[MEAM (force field)] Pt2Ni3 in I4/mmm, (101) surface, 10.6 Å film: surface energy = 1.79 J/m²
[r2SCAN+D4+SOC] monoclinic In2AuBa8(001) surface in C2/m, monoclinic, 22.7 Å thin film (remark: doubtful: it includes the strain energy of another functional's geometry): surface energy = 0.49 J/m²
[SevenNet-l3i5 (machine-learned potential)] tetragonal RhLaPF(100) surface in P4/nmm, tetragonal, 3.9 Å thin film: surface energy = 0.51 J/m²
[HISS] monoclinic AlB5N6(100) surface in C2, monoclinic, 7.9 Å thin film (remark: doubtful: it includes the strain energy of another functional's geometry): surface energy = 2.42 J/m²
[DFT-HSE06] CaPdAlSi2 in I-4m2, (100) surface, 4.1 Å film (remark: doubtful: it includes the strain energy of another functional's geometry): surface energy = 1.17 J/m²
[DFT-PBEsol] tetragonal SnTe3(110) surface in P4/nmm, tetragonal, 9.3 Å thin film: surface energy = 0.24 J/m²
[MACE-MPA-0 (machine-learned potential)] monoclinic Ge2Si2C(010) surface in Cm, monoclinic, 7.2 Å thin film: surface energy = 0.96 J/m²
[DFT-HSE06] tetragonal TiCdNa2O4(100) surface in I-4, tetragonal, 10.2 Å thin film: surface energy = 0.91 J/m²
[optPBE-vdW] Mn2CoSn in F-43m, (110) surface, 8.4 Å film (remark: doubtful: it includes the strain energy of another functional's geometry): surface energy = 1.44 J/m²
[MS0] AgTlS in Pnma, (010) surface, 6.5 Å film (remark: doubtful: it includes the strain energy of another functional's geometry): surface energy = 0.24 J/m²
[MACE-MPA-0 (machine-learned potential)] tetragonal PbSe2(100) surface in I4/mcm, tetragonal, 9.6 Å thin film: surface energy = 0.22 J/m²
[DFT-r2SCAN] rhombohedral LiSbO3(11-20) surface in R-3c, rhombohedral, 5.2 Å thin film: surface energy = 1.47 J/m²
[SevenNet-l3i5 (machine-learned potential)] tetragonal Cu2Ag(110) surface in I4/mmm, tetragonal, 7.7 Å thin film: surface energy = 1.12 J/m²
[SCAN+rVV10] orthorhombic Al4AuPdY2(010) surface in Amm2, orthorhombic, 8.7 Å thin film (remark: doubtful: it includes the strain energy of another functional's geometry): surface energy = 1.73 J/m²
[r2SCAN+D3(BJ)-ATM] tetragonal NbZr2Si2(101) surface in P4/mbm, tetragonal, 11.4 Å thin film (remark: doubtful: it includes the strain energy of another functional's geometry): surface energy = 2.72 J/m²
[DFT-PBEsol] hexagonal FeNb6As2(10-10) surface in P-62m, hexagonal, 12.2 Å thin film: surface energy = 1.93 J/m²
[TM] orthorhombic ZnHgSeTe(100) surface in Pmn2_1, orthorhombic, 4.3 Å thin film (remark: doubtful: it includes the strain energy of another functional's geometry): surface energy = 0.23 J/m²
[r2SCAN+SOC] trigonal Mo4W2Nb3(10-10) surface in P-3m1, trigonal, 7.8 Å thin film (remark: doubtful: it includes the strain energy of another functional's geometry): surface energy = 3.28 J/m²
[PET-MAD-S 1.6 (machine-learned potential)] Sc2VC2 in C2/c, (010) surface, 9.7 Å film: surface energy = 2.21 J/m²
[MACE-MPA-0 (machine-learned potential)] tetragonal MnYSiN(100) surface in P4/nmm, tetragonal, 7.2 Å thin film: surface energy = 1.70 J/m²
[HSE12s] zincblende InP(110) surface, 18.7 Å thin film (remark: doubtful: it includes the strain energy of another functional's geometry): surface energy = 0.71 J/m²; vs measured: surface energy 0.86 J/m² (single crystal, (110) face, indentation bend fracture)
[MACE-MPA-0 (machine-learned potential)] Zr6N5O in C2/m, (010) surface, 4.8 Å film: surface energy = 2.64 J/m²
[DFT-PBEsol] rhombohedral ordered Ba0.5Sr0.5Te(11-20) surface in R3m, rhombohedral, 4.7 Å thin film: surface energy = 0.48 J/m²
[DFT-PBEsol] Hg2Zn3Se5 in Imm2, (100) surface, 4.1 Å film: surface energy = 0.25 J/m²
[r2SCAN+D3(BJ)] MgMoN2 in P63/mmc, (11-20) surface, 7.2 Å film: surface energy = 3.80 J/m²
[optB88-vdW] YRh4Ge2 in P42/mnm, (001) surface, 9.6 Å film (remark: doubtful: it includes the strain energy of another functional's geometry): surface energy = 1.97 J/m²
[HSEsol+SOC] cubic MoV2Ti(110) surface in F-43m, cubic, 4.3 Å thin film (remark: doubtful: it includes the strain energy of another functional's geometry): surface energy = 2.57 J/m²
[MACE-MPA-0 (machine-learned potential)] tetragonal Y2MgS3(100) surface in I4/mmm, tetragonal, 7.6 Å thin film: surface energy = 0.85 J/m²
[DFT-HSE06] hexagonal V3Ag2S6Te(10-10) surface in P-62m, hexagonal, 14.1 Å thin film (remark: doubtful: it includes the strain energy of another functional's geometry): surface energy = 0.89 J/m²
[SevenNet-0 (machine-learned potential)] tetragonal Pb4SSe2Te(110) surface in P4/mmm, tetragonal, 12.3 Å thin film: surface energy = 0.09 J/m²
[mBEEF] NbCu2 in P6/mmm, (11-20) surface, 6.4 Å film (remark: doubtful: it includes the strain energy of another functional's geometry): surface energy = 2.14 J/m²
[DFT-r2SCAN] tetragonal WRh2O6(001) surface in P4_2/mnm, tetragonal, 13.5 Å thin film: surface energy = 1.65 J/m²